BaSrCuO2F2 (Cmcm) | r2SCAN+rVV10 | DOS near E_F (about ±0.4 eV): 0.113 states/eV per atom
Mn5Al6 intermetallic (Immm) | HSE06 | DOS near E_F (about ±0.4 eV): 0.283 states/eV per atom | spin polarization P close to the Fermi level: -35.97 % | maximum local spin moment: 3.942 Bohr magnetons
Mn3CuPtNi7 intermetallic (Pmmm) | BEEF-vdW | DOS near E_F (about ±0.4 eV): 0.975 states/eV per atom | spin polarization P close to the Fermi level: -9.27 % | maximum local spin moment: 3.534 Bohr magnetons
Nb2MoWS8 (Pmm2) | r2SCAN-L | DOS near E_F (about ±0.4 eV): 0.498 states/eV per atom
Ni5Al6 intermetallic (Immm) | MS1 (remark: doubtful: the average over energy may be far from the value at the Fermi level itself, and can even change the other way) | DOS near E_F (about ±0.4 eV): 0.394 states/eV per atom
La2CoPt3Ge4 (P-4m2), spins alternating (110) planes | PBEsol | DOS near E_F (about ±0.4 eV): 0.561 states/eV per atom | maximum local spin moment: 1.036 Bohr magnetons | energy relative to the ferromagnetically initialized state: 21.09 meV per Co atom
FeRu4CoAl6 intermetallic (Amm2) | HSE06 (remark: not the ground state) | DOS near E_F (about ±0.4 eV): 0.210 states/eV per atom | spin polarization P close to the Fermi level: -21.53 % | maximum local spin moment: 3.215 Bohr magnetons
GaBiO2 (gallium bismuth oxide) (C2/m) | PBEsol | DOS near E_F (about ±0.4 eV): 0.123 states/eV per atom
HfCoSi (hafnium cobalt silicide) (Pnma), biaxial ε_∥ = +1%, (010) plane | rMS-RPBEl | DOS near E_F (about ±0.4 eV): 0.651 states/eV per atom
V3MnGa2C2 (vanadium manganese gallium carbide) (P-3m1), 17% unlike-species pairs, P-3m1 ordering | optPBE-vdW | DOS near E_F (about ±0.4 eV): 0.610 states/eV per atom | spin polarization P close to the Fermi level: 3.79 % | maximum local spin moment: 2.338 Bohr magnetons
Zr8Ir5RhPd2 intermetallic (Cm) | r2SCAN | DOS near E_F (about ±0.4 eV): 0.667 states/eV per atom
Co3RuNi4Si4 (P-1), -1% biaxial strain in the (100) plane | r2SCAN | DOS near E_F (about ±0.4 eV): 0.749 states/eV per atom | strain energy: 2.344 meV per atom | average in-plane stress (σ_xx + σ_yy)/2 (tensile > 0): -3.488 GPa
Zr4Ir4FeCoNi2Al4 (I-42m), biaxial ε_∥ = +4.5%, (001) plane | PBEsol | DOS near E_F (about ±0.4 eV): 0.560 states/eV per atom | spin polarization P close to the Fermi level: 7.06 % | strain energy: 31.14 meV per atom | average in-plane stress (σ_xx + σ_yy)/2 (tensile > 0): 8.661 GPa
Ca4ZnCu5In2 intermetallic (Amm2) | PBEsol | DOS near E_F (about ±0.4 eV): 0.457 states/eV per atom
ordered Ga4.5In1.5N (P-3m1) | HSE06 | DOS near E_F (about ±0.4 eV): 0.336 states/eV per atom
TaSn4S10 (tantalum tin sulfide) (P-3m1) | rMS-RPBEl | DOS near E_F (about ±0.4 eV): 0.144 states/eV per atom